DFT results

crystal	system	functional	remark	mean reaction energy (from zero up to this coverage) [eV]
surface obtained from bare amorphous InGaZnO4 by removing 7.7 O per nm² and filling the vacated sites with S	reaction O(surface) + 1/2 S2(g) → S(surface) + 1/2 O2(g), lateral cell area of 1.16 nm²	r2SCAN+rVV10	not checked against measurements; a rebuilt layer, which a real surface needn't reach; one patch of a glass that a learned potential made; the slab may be too thin	0.68